First-principles data

* hydroxylated monoclinic HfO2(-111), with 2.3 terminal OH and 2.3 bridging OH per nm², reaction O-H* + TiI4 → O-TiI3* + HI (first ligand exchange), A_cell = 1.31 nm²: HSE06-D3(BJ)//r²SCAN+rVV10 (remark: not checked against measurements) E_ads before reaction (negative = bound) -2.43 eV, reaction energy from separated reactants to separated products -2.07 eV, energy of the separated products relative to the separated reactants for the best site identified -2.13 eV, energy of the adsorbed products relative to the separated reactants, prior to desorption -2.98 eV, E_des of the gas-phase product 0.91 eV
* H-covered Ge(001)-2×1, reaction SiHCl3(g) + H* → SiHCl2* + HCl(g) (exchange with a surface group; the molecule's Si atom gives one of its own H atoms to the leaving group, and takes the surface's) at a surface Sn atom next to Ge, 2.56 nm² cell: rev-vdW-DF2//r²SCAN+rVV10 (remark: not checked against measurements) reactant adsorption energy (negative if bound) -0.29 eV, reaction energy from separated reactants to separated products 0.32 eV, ΔE_rxn from the separated reactants to the adsorbed products, prior to desorption 0.20 eV, desorption energy of the gas-phase product 0.12 eV
* low-cristobalite SiO2(101) with 4.9 single silanol groups per square nanometre, reaction O-H* + SbBr3 → O-SbBr2* + HBr (first ligand exchange), in-plane supercell area 1.63 nm²: r²SCAN+rVV10 (remark: not checked against measurements) reactant adsorption energy (negative if bound) -0.70 eV, reaction energy from separated reactants to separated products 0.36 eV, ΔE_rxn from the separated reactants to the separated products, at the most favourable site found 0.12 eV, ΔE_rxn from the separated reactants to the adsorbed products, prior to desorption -0.21 eV, desorption energy of the gas-phase product 0.57 eV
* GaN(0001) with 75 % F coverage relative to top-layer Ga, ligand transfer F* + Hacac → acac* + HF, which hands acac to a top Ga atom (originally bonded to 3 N and 3 F), 1.40 nm² slab cell: rev-vdW-DF2//r²SCAN+rVV10 (remark: not checked against measurements; the polar slab has an unscreened field) reactant adsorption energy before reaction (negative means binding) -2.50 eV
* hydroxylated monoclinic ZrO2(-111), with 4.5 bridging OH per nm², reaction O-Zr(C5H5)(NMe2)2* + O3 → O-Zr(C5H5)(NMe2)(NMeCH2-OOOH)* (oxidant's insertion; following O-H* + ZrCp(NMe2)3 → O-Zr(C5H5)(NMe2)2* + HNMe2; the grafted Zr is bonded to two O of the surface), 1.33 nm² cell: RPBE//r²SCAN+rVV10 (remark: not checked against measurements; an electron probably moves on adsorption; the surface has already gained unpaired spins) reactant adsorption energy (negative if bound) -0.16 eV
* clean Si(001)-2×1 with its outermost two layers replaced by Ge, reaction SiH4(g) → SiH3* + H* (dissociative adsorption) at the two atoms of one dimer (bare Ge and bare Ge), in-plane supercell area 2.36 nm²: HSE06-D3(BJ)//r²SCAN+rVV10 (remark: not checked against measurements) reactant adsorption energy (negative if bound) -0.53 eV
* pristine bixbyite Sc2O3(111) surface, ligand transfer O* + SOCl2 → O-SOCl* + Cl*, which hands Cl to a top Sc atom (originally bonded to 5 O), 1.67 nm² slab cell: HSE06-D3(BJ)//r²SCAN+rVV10 (remark: not checked against measurements) reactant adsorption energy before reaction (negative means binding) -1.10 eV
* bare 4H-SiC(11-20), etch step CH2F2(g) → CH2 (on 1 Si) + 2 F (each on 1 Si) (CH2F2 breaking its C-F bond), 1.07 nm² slab cell: r²SCAN+rVV10 (remark: not checked against measurements) reactant adsorption energy before reaction (negative means binding) -0.62 eV